First-principles data

Al2Lu [#227], 0.2 at.% Al-rich; RPBE + transition-state theory with r2SCAN vibrations (remark: the same calculation in r2SCAN missed its lab check on diffusion in compounds; a lower path may exist); activation energy for net-transport (not tracer) diffusion of Lu at 300 °C 1.52 eV; lg D of Lu at 100 °C, mass-transport diffusivity rather than tracer diffusivity, D in cm² s⁻¹ -25.0; lg D of Lu at 300 °C, mass-transport diffusivity rather than tracer diffusivity, D in cm² s⁻¹ -17.8; lg D of Lu at 400 °C, mass-transport diffusivity rather than tracer diffusivity, D in cm² s⁻¹ -15.9
gas-phase reaction La(Me-amd)3 → La(Me-amd)2 + Me-amd, Me-amd: N,N'-dimethylacetamidinato; ωB97M-V//PBE0-D3(BJ) (remark: not checked against measurements); bond-breaking enthalpy at 298 K 456.3 kJ mol⁻¹; ΔrG (298 K, 1 bar) 406 kJ mol⁻¹; ΔrG (500 K, 1 bar) 368 kJ mol⁻¹; ΔrG (700 K, 1 bar) 331 kJ mol⁻¹
bond scission of adsorbed WO3 that gives WO2* and O* on tungsten (110); harmonic transition-state theory on RPBE//rev-vdW-DF2; log10(k1/s⁻¹), forward step, T = 200 °C 2.2; log10(k1/s⁻¹), forward step, T = 300 °C 3.9; log10(k1/s⁻¹), forward step, T = 400 °C 5.1; log10 of the reverse rate constant in s⁻¹ at 300 °C, per site at unit coverages -2.7; log10 of the reactive sticking probability at 300 °C 0.0
gaseous Ta(NMe2)2, name: bis(dimethylamido)tantalum; ωB97M-V//ωB97X-D3(BJ); Ta 5d character of the added electron's orbital in the geometry-optimised anion 94 %; √⟨r²⟩ of the excess-electron orbital at the anion's equilibrium structure 1.5 Å
bare W(110) versus amorphous Si3N4 with 4.3 NH2 and 4.3 NH per nm², initial uptake of tetrakis(dimethylamido)hafnium after the inhibitor trimethoxy(phenyl)silane (100 Pa; a full layer wherever it stays), precursor at 10 Pa; transition-state theory on optB88-vdW//r2SCAN+rVV10 (no better than guessing on published processes) (remark: r2SCAN+rVV10 missed its lab check on sticking probabilities; first steps on ideal surfaces, not a film's selectivity; one patch of a glass that a learned potential made; the slab has a lower form; this approach missed its lab check on selectivity; uptake on W(110) may be too high); log10(R_W(110)/R_Si3N4) for uptake at 150 °C -5.8; log10(R_W(110)/R_Si3N4) for uptake at 250 °C -5.1; log10(R_W(110)/R_Si3N4) for uptake at 350 °C -4.3
beta-Si3N4, Si-site Pd, M_tot = 1 μ_B at q = +1, M_tot = 2 μ_B at q = 0; HSE06 (remark: the spin is unsure); ΔQ in the one-dimensional configuration coordinate diagram (+1/0) 1.78 amu^½ Å; maximum atomic displacement between charge states +1 and 0 0.18 Å
AlN, V_N, charge state +1, free-carrier scattering neglected, directionally averaged; PBEsol (partly with r2SCAN force constants) + T-matrix and Boltzmann transport (remark: the same calculation in r2SCAN missed its lab check on dopants that give free carriers; the defect's scattering is probably a little low; a lower structure may have been missed; this charge state may not be the stable one); defect density threshold for 10% suppression of κph at T = 300 K 7.9e+18 cm^-3; defect density threshold for 50% suppression of κph at T = 300 K 1.2e+20 cm^-3
amorphous In-Ga oxide (In:Ga = 3:1), In atom (bonded to 6 O; to 7 O without the defect; 3.97 Å from the defect) at interstitial H (charge -1; as H on metal; nearest metals In at 1.8 Å, In at 2.1 Å, In at 3.1 Å, In at 3.5 Å and In at 3.7 Å); r²SCAN (remark: not checked against measurements; a learned potential made the glass; usually not the lowest form at this charge; without the cell's charged background, about 0.2 eV higher per unit of positive charge; with the core hole its sign may differ); ΔEB(In 1s, initial state) with respect to the pristine-film In average -0.34 eV; initial-state In 1s core-level shift (CLS) from the same atom's binding energy in the pristine structure -0.33 eV